Computed values

Tl2SrPbI6 in C2/m; revPBE (remark: doubtful: it includes the strain energy of another functional's geometry); energy of mixing from TlPbI3 and TlSrI3 in the Cmcm structure: 1.370 meV/atom